Relaxed structures from a DFT study of Pd at the coincidence interface of Mo(110) with TiN(001)

They can include metastable forms and reference structures, such as a clean host or a free molecule. Learned potentials proposed many of the starting structures, and made any amorphous part.

A periodic cell (Mo69N40PdTi40), relaxed in r2SCAN with the first 32 atoms held:
150
Lattice="8.1857 0 0 1.819 10.29 0 0 0 22.2019" pbc="T T T"
N 4.09 0.006 18.455
N 6.087 2.063 18.514
N 3.911 8.24 18.514
N 8.182 0.006 18.633
Ti 6.169 0.065 18.627
Ti 4.034 2.012 18.583
Ti 6.021 4.099 18.626
Ti 3.978 6.204 18.626
Ti 5.964 8.291 18.583
Ti 3.829 10.238 18.627
N 2.019 2.012 18.674
Ti 8.172 2.114 18.725
N 4.009 4.093 18.707
N 8.087 4.115 18.713
Ti 1.993 4.153 18.685
N 1.911 6.188 18.713
N 5.989 6.21 18.707
Ti 8.005 6.15 18.685
Ti 1.826 8.189 18.725
N 7.979 8.291 18.674
Mo 4.085 3.926 20.912
Mo 5.914 6.377 20.912
Mo 2.296 1.406 21.02
Mo 7.702 8.897 21.02
Mo 7.676 1.219 21.227
Mo 5.025 1.287 21.184
Mo 6.89 3.856 21.203
Mo 3.109 6.447 21.203
Mo 4.973 9.016 21.184
Mo 2.322 9.084 21.227
Mo 1.296 3.853 21.275
Mo 8.702 6.45 21.275
Mo 4.093 0.004 1.07
Mo 3.18 2.598 1.117
Mo 5.883 2.576 1.108
Mo 5.003 5.144 1.095
Mo 4.121 7.717 1.103
Mo 6.823 7.694 1.119
Mo 1.374 0.041 1.166
Mo 0.462 2.547 1.175
Mo 2.306 5.139 1.155
Mo 7.7 5.153 1.158
Mo 9.545 7.742 1.177
Mo 8.63 10.25 1.163
Mo 2.296 1.277 3.365
Mo 4.998 1.28 3.364
Mo 7.721 1.283 3.381
Mo 1.367 3.847 3.372
Mo 6.806 3.847 3.353
Mo 4.097 3.857 3.374
Mo 3.199 6.419 3.361
Mo 5.907 6.43 3.363
Mo 8.643 6.431 3.371
Mo 2.292 9.008 3.365
Mo 5.019 8.989 3.376
Mo 7.713 9.009 3.357
Mo 1.388 7.753 5.513
Mo 0.469 2.554 5.586
Mo 3.2 2.569 5.608
Mo 5.912 2.566 5.592
Mo 2.265 5.146 5.599
Mo 5.005 5.142 5.612
Mo 7.711 5.11 5.552
Mo 4.104 7.702 5.59
Mo 6.839 7.685 5.646
Mo 3.2 10.289 5.599
Mo 5.924 10.273 5.591
Mo 8.629 10.275 5.61
Pd 8.66 6.436 7.682
Mo 2.295 1.238 7.805
Mo 7.74 1.244 7.805
Mo 1.375 3.759 7.819
Mo 4.104 3.886 7.841
Mo 6.936 3.91 7.781
Mo 3.115 6.375 7.8
Mo 4.962 8.936 7.848
Mo 2.239 8.97 7.799
Mo 5.047 1.369 7.865
Mo 5.868 6.411 7.866
Mo 7.688 8.998 7.855
Mo 6.38 0.153 9.951
Mo 3.733 2.051 10.024
Mo 8.36 2.44 9.987
Mo 1.628 7.826 10.041
Mo 3.566 10.131 9.959
Mo 5.774 4.08 10.083
Mo 2.203 4.487 10.091
Mo 7.814 5.99 10.107
Mo 4.258 6.275 10.061
Mo 6.233 8.29 10.059
Ti 4.079 0.022 12.064
Ti 8.173 0.016 12.097
Ti 1.987 2.085 12.121
Ti 6.083 2.068 12.11
Ti 7.993 8.247 12.141
Ti 3.898 8.252 12.13
N 2.019 0.01 12.167
N 6.142 0.024 12.168
N 4.022 2.063 12.199
N 8.141 2.085 12.18
Ti 3.984 4.14 12.195
N 6.029 4.109 12.243
Ti 8.088 4.13 12.166
Ti 1.907 6.193 12.187
Ti 5.986 6.191 12.213
N 8.021 6.171 12.237
N 1.846 8.238 12.196
N 5.959 8.267 12.219
N 1.948 4.147 12.264
N 3.956 6.207 12.257
N 4.084 0.015 14.246
Ti 2.03 0.011 14.28
Ti 6.138 0.021 14.281
N 8.177 0.014 14.279
N 1.99 2.071 14.309
Ti 4.034 2.058 14.297
N 6.087 2.069 14.274
Ti 8.136 2.075 14.288
Ti 6.034 4.116 14.337
N 8.085 4.128 14.342
N 1.9 6.189 14.349
Ti 3.951 6.197 14.348
Ti 8.035 6.179 14.338
Ti 1.85 8.246 14.298
N 3.901 8.249 14.286
N 7.995 8.245 14.314
Ti 5.952 8.261 14.303
Ti 1.952 4.131 14.351
N 3.992 4.127 14.351
N 5.995 6.188 14.353
N 2.037 0.012 16.445
Ti 4.086 0.011 16.438
N 6.137 0.01 16.444
N 4.04 2.065 16.449
Ti 8.18 0.011 16.484
Ti 1.984 2.06 16.506
Ti 6.099 2.058 16.456
N 8.137 2.063 16.479
N 1.946 4.124 16.524
Ti 3.989 4.119 16.529
N 6.046 4.126 16.492
Ti 8.097 4.114 16.51
Ti 1.895 6.194 16.513
N 3.947 6.184 16.498
Ti 6.004 6.189 16.527
N 8.046 6.187 16.52
N 1.855 8.247 16.481
N 5.952 8.245 16.452
Ti 3.892 8.252 16.456
Ti 8.009 8.252 16.507

A slab (Mo69N40PdTi40), relaxed in r2SCAN with the first 32 atoms held:
150
Lattice="8.1857 0 0 1.819 10.29 0 0 0 33.25" pbc="T T F"
N 4.089 0.005 12.863
N 6.086 2.062 12.922
N 3.911 8.238 12.922
N 8.182 0.005 13.041
Ti 6.168 0.064 13.035
Ti 4.034 2.011 12.991
Ti 6.02 4.098 13.034
Ti 3.977 6.202 13.034
Ti 5.963 8.289 12.991
Ti 3.829 10.236 13.035
N 2.019 2.01 13.082
Ti 8.172 2.113 13.133
N 4.009 4.092 13.115
N 8.086 4.113 13.121
Ti 1.993 4.152 13.093
Ti 8.005 6.148 13.093
N 1.911 6.187 13.121
N 5.988 6.208 13.115
Ti 1.825 8.187 13.133
N 7.979 8.29 13.082
Mo 4.084 3.924 15.32
Mo 5.913 6.376 15.32
Mo 2.296 1.404 15.428
Mo 7.701 8.896 15.428
Mo 7.676 1.217 15.636
Mo 5.024 1.285 15.592
Mo 6.889 3.854 15.612
Mo 3.108 6.446 15.612
Mo 4.973 9.015 15.592
Mo 2.321 9.083 15.636
Mo 1.295 3.851 15.683
Mo 8.702 6.449 15.683
N 2.042 0.005 6.499
N 6.136 0.005 6.499
N 4.043 2.067 6.505
N 8.138 2.067 6.509
N 1.952 4.123 6.532
N 6.045 4.124 6.524
N 3.952 6.176 6.524
N 8.045 6.177 6.532
N 1.859 8.233 6.509
N 5.954 8.233 6.505
Ti 4.089 0.005 6.669
Ti 8.182 0.005 6.69
Ti 1.997 2.068 6.703
Ti 6.091 2.069 6.686
Ti 3.998 4.124 6.713
Ti 8.091 4.125 6.714
Ti 1.906 6.175 6.714
Ti 5.999 6.176 6.713
Ti 3.906 8.231 6.685
Ti 8 8.232 6.703
Ti 2.038 0.004 8.713
N 4.089 0.005 8.676
Ti 6.14 0.005 8.713
N 8.182 0.005 8.716
N 1.997 2.065 8.735
Ti 4.042 2.066 8.722
N 6.092 2.065 8.701
Ti 8.14 2.064 8.722
Ti 1.952 4.121 8.746
Ti 6.044 4.125 8.739
N 8.091 4.122 8.747
N 1.906 6.178 8.747
Ti 3.953 6.175 8.739
Ti 8.045 6.179 8.746
Ti 1.857 8.236 8.722
N 3.905 8.235 8.701
Ti 5.955 8.234 8.722
N 8.001 8.235 8.735
N 3.998 4.122 8.752
N 6 6.178 8.752
Ti 4.089 0.005 10.83
Ti 6.102 2.06 10.843
Ti 3.895 8.24 10.843
N 2.038 0.005 10.872
N 6.14 0.005 10.872
Ti 8.182 0.005 10.861
Ti 1.989 2.057 10.879
N 4.042 2.064 10.872
N 8.141 2.062 10.905
N 1.95 4.12 10.932
Ti 3.994 4.117 10.909
N 6.047 4.125 10.903
Ti 8.098 4.114 10.885
Ti 1.9 6.187 10.885
N 3.951 6.176 10.903
Ti 6.003 6.183 10.909
N 8.046 6.18 10.932
N 1.856 8.238 10.905
N 5.956 8.236 10.872
Ti 8.008 8.243 10.879
Mo 4.09 0.003 17.677
Mo 3.176 2.601 17.727
Mo 5.878 2.581 17.71
Mo 4.998 5.152 17.711
Mo 4.118 7.719 17.714
Mo 6.819 7.701 17.728
Mo 1.367 0.042 17.776
Mo 0.46 2.551 17.791
Mo 2.303 5.145 17.768
Mo 7.693 5.158 17.767
Mo 9.535 7.748 17.792
Mo 8.631 10.255 17.776
Mo 2.294 1.278 19.975
Mo 4.997 1.294 19.975
Mo 7.706 1.291 19.978
Mo 1.352 3.859 19.98
Mo 4.099 3.859 19.971
Mo 6.814 3.867 19.971
Mo 3.179 6.431 19.974
Mo 5.896 6.44 19.979
Mo 8.637 6.443 19.973
Mo 2.288 9.008 19.986
Mo 5.001 9.004 19.976
Mo 7.702 9.013 19.981
Mo 1.359 0.012 22.21
Mo 4.082 0.004 22.247
Mo 6.823 0.006 22.194
Mo 0.463 2.575 22.19
Mo 3.173 2.58 22.205
Mo 5.883 2.559 22.207
Mo 4.992 5.144 22.186
Mo 7.711 5.146 22.198
Mo 2.266 5.157 22.186
Mo 4.119 7.744 22.216
Mo 6.821 7.713 22.217
Mo 9.534 7.715 22.205
Mo 7.693 1.312 24.427
Mo 4.099 3.831 24.429
Mo 1.338 3.865 24.406
Mo 6.825 3.866 24.38
Mo 3.159 6.415 24.379
Mo 2.313 8.991 24.422
Mo 7.72 9.06 24.397
Mo 2.27 1.257 24.464
Mo 4.982 1.309 24.464
Mo 5.819 6.407 24.478
Mo 8.633 6.466 24.461
Mo 5.032 8.972 24.47
Mo 3.014 2.642 26.528
Mo 8.643 2.627 26.537
Mo 7.721 5.149 26.526
Mo 1.549 7.712 26.469
Mo 8.765 10.19 26.511
Mo 1.122 0.097 26.578
Mo 2.364 5.143 26.555
Pd 6.951 7.792 26.572
Mo 5.41 4.153 26.749
Mo 4.594 6.39 26.77

A slab (Mo69N40PdTi40), relaxed in r2SCAN with the first 32 atoms held:
150
Lattice="8.1857 0 0 1.819 10.29 0 0 0 33.25" pbc="T T F"
N 4.089 0.005 12.863
N 6.086 2.062 12.922
N 3.911 8.238 12.922
N 8.182 0.005 13.041
Ti 6.168 0.064 13.035
Ti 4.034 2.011 12.991
Ti 6.02 4.098 13.034
Ti 3.977 6.202 13.034
Ti 5.963 8.289 12.991
Ti 3.829 10.236 13.035
N 2.019 2.01 13.082
Ti 8.172 2.113 13.133
N 4.009 4.092 13.115
N 8.086 4.113 13.121
Ti 1.993 4.152 13.093
Ti 8.005 6.148 13.093
N 1.911 6.187 13.121
N 5.988 6.208 13.115
Ti 1.825 8.187 13.133
N 7.979 8.29 13.082
Mo 4.084 3.924 15.32
Mo 5.913 6.376 15.32
Mo 2.296 1.404 15.428
Mo 7.701 8.896 15.428
Mo 7.676 1.217 15.636
Mo 5.024 1.285 15.592
Mo 6.889 3.854 15.612
Mo 3.108 6.446 15.612
Mo 4.973 9.015 15.592
Mo 2.321 9.083 15.636
Mo 1.295 3.851 15.683
Mo 8.702 6.449 15.683
N 2.042 0.005 6.499
N 6.136 0.005 6.499
N 4.044 2.067 6.505
N 8.138 2.067 6.509
N 1.952 4.123 6.532
N 6.045 4.124 6.524
N 3.952 6.176 6.524
N 8.045 6.177 6.532
N 1.859 8.233 6.509
N 5.954 8.233 6.505
Ti 4.089 0.005 6.67
Ti 8.182 0.005 6.69
Ti 1.997 2.068 6.703
Ti 6.091 2.07 6.685
Ti 3.998 4.125 6.713
Ti 8.091 4.125 6.714
Ti 1.906 6.175 6.714
Ti 5.999 6.176 6.713
Ti 3.906 8.231 6.686
Ti 8 8.232 6.703
Ti 2.038 0.005 8.714
N 4.089 0.005 8.676
Ti 6.14 0.005 8.714
N 8.182 0.005 8.716
N 1.997 2.065 8.735
Ti 4.042 2.066 8.722
N 6.092 2.065 8.701
Ti 8.14 2.064 8.722
Ti 1.952 4.121 8.746
Ti 6.044 4.125 8.739
N 8.092 4.122 8.747
N 1.906 6.178 8.747
Ti 3.953 6.175 8.739
Ti 8.045 6.179 8.746
Ti 1.857 8.236 8.722
N 3.905 8.235 8.701
Ti 5.955 8.234 8.723
N 8.001 8.235 8.735
N 3.998 4.122 8.752
N 6 6.178 8.751
Ti 4.089 0.005 10.83
Ti 6.102 2.06 10.843
Ti 3.895 8.24 10.843
N 2.038 0.005 10.872
N 6.14 0.005 10.872
Ti 8.182 0.005 10.861
Ti 1.989 2.057 10.879
N 4.042 2.064 10.872
N 8.141 2.062 10.904
N 1.95 4.12 10.932
Ti 3.994 4.117 10.909
N 6.046 4.125 10.903
Ti 8.098 4.114 10.885
Ti 1.9 6.187 10.885
N 3.951 6.176 10.903
Ti 6.003 6.183 10.908
N 8.047 6.18 10.932
N 1.856 8.238 10.904
N 5.956 8.236 10.872
Ti 8.008 8.243 10.879
Mo 4.089 0.002 17.677
Mo 3.177 2.598 17.726
Mo 5.878 2.579 17.713
Mo 5 5.151 17.714
Mo 4.117 7.721 17.712
Mo 6.82 7.7 17.726
Mo 1.366 0.043 17.779
Mo 0.46 2.552 17.788
Mo 2.305 5.143 17.771
Mo 7.693 5.156 17.767
Mo 9.537 7.748 17.79
Mo 8.63 10.255 17.778
Mo 2.295 1.284 19.969
Mo 4.997 1.292 19.976
Mo 7.707 1.285 19.992
Mo 1.358 3.857 19.97
Mo 4.102 3.856 19.978
Mo 6.819 3.864 19.973
Mo 3.178 6.433 19.977
Mo 5.892 6.437 19.97
Mo 8.636 6.444 19.976
Mo 2.287 9.008 19.983
Mo 5.004 9.001 19.981
Mo 7.704 9.015 19.981
Mo 4.092 0.012 22.244
Mo 0.465 2.582 22.184
Mo 3.184 2.59 22.201
Mo 5.881 2.551 22.221
Mo 5.001 5.146 22.191
Mo 7.715 5.134 22.177
Mo 2.28 5.158 22.186
Mo 4.098 7.738 22.217
Mo 6.812 7.71 22.212
Mo 9.529 7.722 22.206
Mo 3.171 10.283 22.209
Mo 8.635 10.286 22.218
Mo 2.294 1.286 24.408
Mo 7.714 1.335 24.402
Mo 1.334 3.858 24.431
Mo 6.819 3.87 24.389
Mo 3.168 6.417 24.377
Mo 8.656 6.42 24.427
Mo 7.666 9.008 24.425
Mo 5.028 1.288 24.48
Mo 4.107 3.858 24.469
Mo 5.905 6.442 24.451
Mo 2.266 8.998 24.468
Mo 4.953 8.977 24.502
Mo 1.589 0.033 26.37
Mo 2.966 2.542 26.543
Mo 8.577 2.586 26.486
Mo 1.403 7.542 26.473
Mo 6.972 7.743 26.493
Mo 2.308 5.059 26.596
Mo 7.631 5.149 26.552
Pd 8.803 10.215 26.563
Mo 4.585 6.235 26.748
Mo 5.378 3.982 26.79

A slab (Mo69N40PdTi40), relaxed in r2SCAN with the first 32 atoms held:
150
Lattice="8.1857 0 0 1.819 10.29 0 0 0 33.25" pbc="T T F"
N 4.089 0.005 12.863
N 6.086 2.062 12.922
N 3.911 8.238 12.922
N 8.182 0.005 13.041
Ti 6.168 0.064 13.035
Ti 4.034 2.011 12.991
Ti 6.02 4.098 13.034
Ti 3.977 6.202 13.034
Ti 5.963 8.289 12.991
Ti 3.829 10.236 13.035
N 2.019 2.01 13.082
Ti 8.172 2.113 13.133
N 4.009 4.092 13.115
N 8.086 4.113 13.121
Ti 1.993 4.152 13.093
Ti 8.005 6.148 13.093
N 1.911 6.187 13.121
N 5.988 6.208 13.115
Ti 1.825 8.187 13.133
N 7.979 8.29 13.082
Mo 4.084 3.924 15.32
Mo 5.913 6.376 15.32
Mo 2.296 1.404 15.428
Mo 7.701 8.896 15.428
Mo 7.676 1.217 15.636
Mo 5.024 1.285 15.592
Mo 6.889 3.854 15.612
Mo 3.108 6.446 15.612
Mo 4.973 9.015 15.592
Mo 2.321 9.083 15.636
Mo 1.295 3.851 15.683
Mo 8.702 6.449 15.683
N 2.042 0.005 6.499
N 6.136 0.005 6.498
N 4.043 2.067 6.505
N 8.138 2.067 6.509
N 1.952 4.123 6.532
N 6.045 4.124 6.524
N 3.953 6.176 6.524
N 8.045 6.177 6.532
N 1.859 8.233 6.509
N 5.954 8.233 6.505
Ti 4.089 0.005 6.669
Ti 8.182 0.005 6.69
Ti 1.997 2.068 6.703
Ti 6.091 2.07 6.685
Ti 3.998 4.125 6.712
Ti 8.091 4.125 6.714
Ti 1.906 6.175 6.714
Ti 5.999 6.176 6.712
Ti 3.906 8.231 6.685
Ti 8 8.232 6.703
Ti 2.038 0.005 8.713
N 4.089 0.005 8.676
Ti 6.14 0.005 8.713
N 8.182 0.005 8.716
N 1.997 2.065 8.735
Ti 4.042 2.066 8.722
N 6.092 2.065 8.701
Ti 8.14 2.064 8.722
Ti 1.953 4.121 8.746
Ti 6.045 4.125 8.739
N 8.091 4.122 8.747
N 1.906 6.178 8.746
Ti 3.953 6.175 8.739
Ti 8.045 6.18 8.746
Ti 1.857 8.236 8.722
N 3.906 8.235 8.701
Ti 5.955 8.234 8.722
N 8.001 8.235 8.735
N 3.997 4.122 8.751
N 6 6.178 8.751
Ti 4.089 0.005 10.83
Ti 6.102 2.06 10.843
Ti 3.895 8.24 10.843
N 2.038 0.004 10.872
N 6.14 0.005 10.872
Ti 8.182 0.005 10.861
Ti 1.989 2.057 10.879
N 4.042 2.064 10.872
N 8.141 2.062 10.905
N 1.951 4.12 10.932
Ti 3.994 4.117 10.908
N 6.047 4.125 10.903
Ti 8.098 4.114 10.885
Ti 1.9 6.187 10.886
N 3.951 6.175 10.903
Ti 6.003 6.183 10.908
N 8.046 6.18 10.932
N 1.856 8.237 10.904
N 5.956 8.236 10.872
Ti 8.008 8.243 10.88
Mo 4.087 0.006 17.674
Mo 3.173 2.603 17.731
Mo 5.879 2.583 17.712
Mo 4.997 5.15 17.712
Mo 4.117 7.719 17.714
Mo 6.819 7.698 17.724
Mo 1.364 0.047 17.779
Mo 0.457 2.554 17.786
Mo 2.301 5.143 17.772
Mo 7.695 5.157 17.773
Mo 9.537 7.747 17.789
Mo 8.63 10.255 17.783
Mo 2.284 1.288 19.971
Mo 4.989 1.295 19.977
Mo 7.705 1.295 19.985
Mo 1.352 3.864 19.985
Mo 4.102 3.86 19.977
Mo 6.812 3.865 19.974
Mo 3.18 6.433 19.967
Mo 5.894 6.437 19.977
Mo 8.633 6.446 19.978
Mo 2.287 9.004 19.985
Mo 5.002 9.004 19.971
Mo 7.704 9.017 19.967
Mo 1.356 0.015 22.199
Mo 4.095 0.014 22.228
Mo 6.822 -0.001 22.194
Mo 3.164 2.58 22.191
Mo 5.894 2.565 22.232
Mo 8.626 2.58 22.218
Mo 4.986 5.143 22.216
Mo 7.701 5.135 22.203
Mo 2.272 5.157 22.189
Mo 4.102 7.737 22.21
Mo 6.821 7.73 22.205
Mo 9.54 7.719 22.202
Mo 2.289 1.287 24.446
Mo 4.998 1.293 24.398
Mo 7.711 1.304 24.45
Mo 4.076 3.825 24.415
Mo 1.338 3.871 24.405
Mo 5.928 6.449 24.414
Mo 8.639 6.423 24.43
Mo 2.273 9.012 24.395
Mo 6.79 3.877 24.484
Mo 3.197 6.438 24.452
Mo 4.989 9.031 24.469
Mo 7.69 9.024 24.459
Mo 3.048 2.725 26.526
Mo 2.227 5.142 26.542
Mo 7.82 5.16 26.527
Mo 6.822 7.647 26.481
Mo 3.979 7.748 26.5
Mo 1.276 0.021 26.564
Mo 0.57 2.562 26.555
Pd 5.04 5.115 26.603
Mo 9.511 7.768 26.565
Mo 8.84 10.174 26.57

A slab (Mo70N40PdTi40), relaxed in r2SCAN with the first 32 atoms held:
151
Lattice="8.1857 0 0 1.819 10.29 0 0 0 33.25" pbc="T T F"
N 4.089 0.005 12.863
N 6.086 2.062 12.922
N 3.911 8.238 12.922
N 8.182 0.005 13.041
Ti 6.168 0.064 13.035
Ti 4.034 2.011 12.991
Ti 6.02 4.098 13.034
Ti 3.977 6.202 13.034
Ti 5.963 8.289 12.991
Ti 3.829 10.236 13.035
N 2.019 2.01 13.082
Ti 8.172 2.113 13.133
N 4.009 4.092 13.115
N 8.086 4.113 13.121
Ti 1.993 4.152 13.093
Ti 8.005 6.148 13.093
N 1.911 6.187 13.121
N 5.988 6.208 13.115
Ti 1.825 8.187 13.133
N 7.979 8.29 13.082
Mo 4.084 3.924 15.32
Mo 5.913 6.376 15.32
Mo 2.296 1.404 15.428
Mo 7.701 8.896 15.428
Mo 7.676 1.217 15.636
Mo 5.024 1.285 15.592
Mo 6.889 3.854 15.612
Mo 3.108 6.446 15.612
Mo 4.973 9.015 15.592
Mo 2.321 9.083 15.636
Mo 1.295 3.851 15.683
Mo 8.702 6.449 15.683
Pd 4.099 2.033 4.564
N 2.039 0 6.522
N 8.137 2.066 6.493
N 6.048 4.13 6.549
N 3.951 6.181 6.521
N 8.046 6.177 6.537
N 1.859 8.233 6.514
N 5.955 8.23 6.503
N 7.961 10.286 6.523
N 4.038 2.071 6.596
Ti 6.114 2.069 6.643
N 1.948 4.129 6.553
Ti 5.908 10.277 6.625
Ti 8.183 0.001 6.69
Ti 1.976 2.069 6.672
Ti 3.999 4.14 6.676
Ti 8.09 4.129 6.713
Ti 1.904 6.175 6.715
Ti 6.002 6.18 6.715
Ti 3.903 8.227 6.686
Ti 8.003 8.232 6.704
Ti 2.045 0.007 8.713
N 4.09 0.008 8.66
Ti 6.134 0.01 8.712
N 8.182 0.005 8.714
N 1.999 2.065 8.722
N 6.09 2.064 8.685
Ti 8.14 2.064 8.726
Ti 1.957 4.118 8.746
N 3.998 4.119 8.735
Ti 6.041 4.119 8.738
N 8.092 4.122 8.745
N 1.906 6.177 8.746
Ti 3.954 6.17 8.742
Ti 1.858 8.236 8.726
N 3.906 8.235 8.701
Ti 5.955 8.24 8.725
N 8.001 8.236 8.735
Ti 4.045 2.063 8.754
N 6 6.177 8.752
Ti 8.044 6.179 8.751
Ti 4.089 0.001 10.833
Ti 6.11 2.059 10.845
Ti 3.894 8.239 10.842
N 2.038 0.004 10.873
N 6.141 0.005 10.874
Ti 8.183 0.003 10.86
Ti 1.984 2.057 10.88
N 4.042 2.062 10.865
N 8.141 2.062 10.907
N 1.951 4.12 10.933
Ti 3.995 4.117 10.912
N 6.046 4.125 10.905
Ti 8.097 4.115 10.884
Ti 1.899 6.186 10.883
N 3.951 6.175 10.904
Ti 6.003 6.185 10.905
N 8.047 6.18 10.933
N 1.857 8.237 10.906
N 5.956 8.236 10.874
Ti 8.01 8.243 10.879
Mo 4.089 0.005 17.677
Mo 3.177 2.599 17.727
Mo 5.879 2.579 17.712
Mo 4.999 5.15 17.71
Mo 4.118 7.72 17.711
Mo 6.821 7.701 17.727
Mo 1.367 0.044 17.778
Mo 0.46 2.551 17.789
Mo 2.304 5.143 17.767
Mo 7.693 5.157 17.767
Mo 9.537 7.749 17.789
Mo 8.631 10.255 17.779
Mo 2.294 1.281 19.977
Mo 4.994 1.294 19.978
Mo 7.707 1.29 19.986
Mo 1.357 3.857 19.975
Mo 4.102 3.859 19.971
Mo 6.817 3.865 19.973
Mo 3.18 6.435 19.973
Mo 5.895 6.441 19.971
Mo 8.64 6.443 19.975
Mo 2.29 9.01 19.986
Mo 5.003 9.006 19.978
Mo 7.703 9.019 19.977
Mo 1.355 0.01 22.209
Mo 6.823 0 22.209
Mo 0.462 2.577 22.199
Mo 3.175 2.584 22.21
Mo 5.883 2.556 22.211
Mo 7.719 5.138 22.184
Mo 2.278 5.162 22.184
Mo 4.998 5.15 22.195
Mo 4.114 7.744 22.211
Mo 6.822 7.716 22.21
Mo 9.535 7.723 22.199
Mo 4.089 0.005 22.25
Mo 2.282 1.272 24.448
Mo 7.692 1.314 24.428
Mo 1.339 3.866 24.418
Mo 4.105 3.856 24.436
Mo 6.825 3.876 24.383
Mo 3.172 6.424 24.383
Mo 5.892 6.444 24.437
Mo 8.658 6.434 24.418
Mo 2.305 8.986 24.428
Mo 7.715 9.028 24.448
Mo 4.991 1.313 24.472
Mo 5.006 8.987 24.473
Mo 3.044 2.577 26.509
Mo 8.609 2.615 26.515
Mo 1.388 7.685 26.515
Mo 6.954 7.723 26.509
Mo 1.166 0.108 26.578
Mo 2.333 5.089 26.559
Mo 7.665 5.211 26.56
Mo 8.832 10.192 26.578
Mo 5.408 4.016 26.749
Mo 4.589 6.285 26.749
